Calculated properties

Mg2Ag3PdAl4 (space group P1) by AM05 (remark: doubtful: it includes the strain energy of another functional's geometry) => energy of mixing from MgAg2Al2 and MgPd2Al2 in the C2/m structure -6.674 meV/atom
triclinic Mg2AgPd3Al4 (space group P1) by AM05 (remark: doubtful: it includes the strain energy of another functional's geometry) => energy of mixing from MgAg2Al2 and MgPd2Al2 in the C2/m structure -7.311 meV/atom